Simulation summary

When a Ga atom (bonded to 4 O; 3.08 Å from the defect) (the higher in shift of 2 such) at an O vacancy holding two H (charge 0; as two H on metals; the missing O was bonded to 2 In and 2 Ga; nearest metals Ga at 1.8 Å, In at 2.1 Å, Ga at 2.4 Å, In at 2.5 Å and In at 3.6 Å) in amorphous InGaZnO₄ cooled from the melt at 270 K/ps is calculated with r2SCAN (remark: not checked against measurements; a learned potential made the glass; with the core hole its sign may differ), the Ga 1s BE shift (initial state only) vs. mean Ga BE of the defect-free film is 0.21 eV and the initial-state contribution to the Ga 1s binding energy shift, referenced to the same atom with no defect present is 0.05 eV.